Simulation summary

SOGGA gives LaCeIr2Ga6 in Amm2 (biaxially strained by +2% in the (001) plane) a calculated band gap of 0.00 eV. HSE predicts that Ga3AlSb2As2 in Pm has a calculated band gap of 0.83 eV. HSE gives TiNi4Ga in C2/m a calculated band gap of 0.00 eV. AM05 gives WNiGa in P-62m a calculated band gap of 0.00 eV. MN12-SX predicts that InGa4P3As2 in R3m (uniaxial strain ∥ [11-20]: +1.5%) has a calculated band gap of 1.28 eV. HSE06+D3(BJ) predicts that ZrTiSnS6 in P3m1 (in the ZrTiSnSe6 lattice) has a calculated band gap of 1.33 eV. HSE predicts that Sr2CaSnSe4 in P2/m has a calculated band gap of 2.37 eV. HSE gives Cu2GaBTe4 in I-4 (uniaxial strain ∥ [100]: -0.5%) a calculated band gap of 1.56 eV. HSE gives Ba2Sr2AsSbBr2 in P2/m a calculated band gap of 1.59 eV. WC gives Pt2CuIn in Pmmm a calculated band gap of 0.00 eV. LC-ωPBE predicts that Fr5CuO2Po in P4/mmm (uniaxial strain ∥ [110]: +0.5%) has a calculated band gap of 6.03 eV. HISS predicts that Ta3VW2C3 in P3m1 has a calculated band gap of 0.00 eV. HISS+SOC predicts that Rb2InBiI6 in R-3 (-3.6% biaxial strain in the (11-20) plane, other dimensions held) (remark: doubtful: the cells may be in different spin or electronic states, so their differences needn't come from the stated change) has a calculated band gap of 0.35 eV. HSE predicts that Ti2AlC in R-3m has a calculated band gap of 0.00 eV. When Ti2AlC (MAX phase) is measured, the band gap is 0 eV (metallic, no gap). HISS+SOC predicts that WVSiGe3 in Cm has a calculated band gap of 0.00 eV. HISS gives MoRh in P2/m (on the lattice of NbRh) a calculated band gap of 0.00 eV. In experiments on unstrained MoRh (phase not stated), the band gap is 0 eV (a metal, no gap). HSEsol gives HgTlBiSnBr4 in Cm a calculated band gap of 1.32 eV. optPBE-vdW gives Pb5ZnSe6 in C2/m (on the lattice of Pb5CdSe6) a calculated band gap of 0.82 eV. HISS gives Sr3Ca3Ga4As8 in C2 a calculated band gap of 1.59 eV. LDA (VWN) gives CsSnSb in R3m (in the RbSnSb lattice) a calculated band gap of 0.26 eV. HSE predicts that AlSnTe3 in P-31m (biaxially strained by -2% in the (0001) plane) has a calculated band gap of 1.15 eV. HSE predicts that NbZrW in Imma (on the lattice of NbVW) has a calculated band gap of 0.00 eV. HSE06+D3(BJ) predicts that HfPt2S3Se3 in P3m1 has a calculated band gap of 0.31 eV. HSE predicts that Cu2CdGeSeSTe2 in Cm has a calculated band gap of 0.69 eV.